Simulation summary

| crystal | space group | system | method | remark | result |
|---|---|---|---|---|---|
| PdPtF6 | R-3 | (11-20) surface, 5.3 Å film | PBEsol | doubtful: it includes the strain energy of another functional's geometry | surface energy γ 0.7 J/m2 |
| TaMn2Al | Fm-3m | - | PBE | - | magnetic moment 0.5 μB per atom |